{"compound": "Fm-3m KI(100) on P-3m1 HfSe2(0001)", "method": "r2SCAN+rVV10 with HSE06 band edges", "VBM of KI relative to HfSe₂ [eV]": -0.14, "CBM of KI relative to HfSe₂ [eV]": 3.57}
{"compound": "cubic Si (110) with a tetragonal ZnSnP₂ (110) overlayer", "method": "r2SCAN+rVV10 with HSE06 band edges", "remark": "not checked against measurements", "VBM of ZnSnP₂ relative to Si [eV]": -0.20, "CBM of ZnSnP₂ relative to Si [eV]": 0.40}
{"compound": "perovskite GdGaO₃ (001) with an orthorhombic KNbO₃ (010) overlayer", "method": "r2SCAN+rVV10 with HSE06 band edges", "remark": "4f levels left out", "VBM of KNbO₃ relative to GdGaO₃ [eV]": -0.40, "CBM of KNbO₃ relative to GdGaO₃ [eV]": -2.93}
{"compound": "hexagonal CdS (11-20) with a monoclinic NdCuS₂ (001) overlayer", "method": "r2SCAN+rVV10 with HSE06 band edges", "remark": "4f levels left out", "VBM of NdCuS₂ relative to CdS [eV]": 1.03, "CBM of NdCuS₂ relative to CdS [eV]": 0.91}
{"compound": "tetragonal Zr₃GeO₈ (001) with a tetragonal RuIn₃ (001) overlayer", "method": "r2SCAN+rVV10 with HSE06 band edges", "VBM of RuIn₃ relative to Zr₃GeO₈ [eV]": 4.60, "CBM of RuIn₃ relative to Zr₃GeO₈ [eV]": -0.55}
{"compound": "cubic PbS (111) with a cubic Rb₂SnCl₆ (111) overlayer", "method": "r2SCAN+rVV10 with HSE06 band edges", "VBM of Rb₂SnCl₆ relative to PbS [eV]": -3.64}
{"compound": "P63/mmc MoSe2(0001) on P-3m1 BaMg2Sb2(0001)", "method": "r2SCAN+rVV10 with HSE06 band edges", "VBM of MoSe₂ relative to BaMg₂Sb₂ [eV]": -0.94, "CBM of MoSe₂ relative to BaMg₂Sb₂ [eV]": -0.71}
{"compound": "cubic C (110) with a rhombohedral Sb₂TeSe₂ (0001) overlayer", "method": "r2SCAN+rVV10 with HSE06 band edges", "VBM of Sb₂TeSe₂ relative to C [eV]": 1.12, "CBM of Sb₂TeSe₂ relative to C [eV]": -3.68}